Calculated properties

At the WC level, HfZrZn2Ga4 [I4/mmm] (remark: doubtful: it includes the strain energy of another functional's geometry) shows a mixing energy relative to ZrZnGa2 and HfZnGa2 in the P4/mmm structure of 0.210 meV per atom.